Calculated properties

appearance of Br⁺ from gaseous MnOBr2 under electron impact (co-products: MnOBr + 2 e⁻) | ωB97M-V//ωB97X-D3(BJ) (remark: not checked against measurements; spin-contaminated) | thermodynamic threshold energy at 0 K: 13.73 eV
Si2H3⁺ + H + 2e⁻ channel in electron ionization of gaseous Si2H4, parent molecule: disilene | ωB97M-V//ωB97X-D3(BJ) (remark: not checked against measurements) | thermodynamic threshold energy at 0 K: 10.60 eV
the reaction HCl* + O* → OH* + Cl* on Al/Ni-terminated NiAl(110) | harmonic transition-state theory on r2SCAN+rVV10//rev-vdW-DF2 (remark: the same calculation in rev-vdW-DF2 missed its lab check on barriers; a lower minimum lies just before the saddle) | log10 of the forward rate constant in site⁻¹ s⁻¹ at 200 °C and unit coverages: 13.0 | log10 of the forward rate constant in site⁻¹ s⁻¹ at 300 °C and unit coverages: 12.7 | log10 of the forward rate constant in site⁻¹ s⁻¹ at 400 °C and unit coverages: 12.5
wurtzite aluminum nitride in P63mc, B_N center | r2SCAN with HSE06 band edges (remark: an unsure finite-size correction; the host's gap may be too narrow) | ε(+4/+3) − Ev: 1.17 eV | Ec − ε(+4/+3): 4.43 eV